BiSnIn2Au (P3m1, trigonal), +1.5% biaxial strain parallel to (0001)
functional: GGA-PBEsol
calculated Eg: 0.00 eV

Zr2N2BrI (Pmm2, orthorhombic)
functional: rev-vdW-DF2
calculated Eg: 1.36 eV

InCdPt10 (Cmmm, orthorhombic), +0.8% biaxial strain parallel to (001)
functional: r²SCAN
calculated Eg: 0.00 eV

PdPt2IrSi4 (Pm, monoclinic), -0.8% [001] uniaxial strain
functional: r2SCAN+rVV10
calculated Eg: 0.00 eV

Bi2CoLa4 (P2_1/m, monoclinic)
functional: LDA
calculated Eg: 0.00 eV

cubic K2SnCl6 (Fm-3m), +2% biaxial strain in the (001) plane, other dimensions held
functional: HSE06@PBE
calculated Eg: 3.82 eV

TiHgCu2S4 (I-42m, tetragonal)
functional: HSE
calculated Eg: 1.30 eV

C20H20S2 (P-1, triclinic)
functional: rMGGAC
calculated Eg: 3.01 eV